Simulation summary

Formula; Case; Theory; Bond length Mo-O [Å]; Shortest bond length Mo-Mo [Å]; Longest bond length Mo-Mo [Å]; Bond length Mo-O (to the adsorbate) [Å]
O-covered Mo(110) (0.50 ML, threefold sites, 2×1); "surface Mo atom (bonded to O and 10 Mo, and to O of the adsorbate; 1.1 Å below the adsorbate-free surface's top heavy atom) beside intact adsorbed tBuCOOH, coverage 0.89 per nm²"; r²SCAN+rVV10; 2.11; 2.60; 3.20; 2.22